Simulation summary

DFT-r2SCAN run on 4H-CSi in P6_3mc, missing C atom next to a substitutional F impurity at the C site (VC–FC), 4H, q = +1, sites: C (4 Si at 1.89 Å) and C (4 Si at 1.88–1.90 Å) finished: Bader charge of C (mean over 2 atoms 3.3 Å from the defect's centre) = -2.67 e, Bader charge of Si (one atom 3.3 Å from the defect's centre) = 2.17 e, Bader charge of C (mean over 2 atoms 3.4 Å from the defect's centre) = -2.65 e, Bader charge of C (one atom 4.6 Å from the defect's centre) = -2.66 e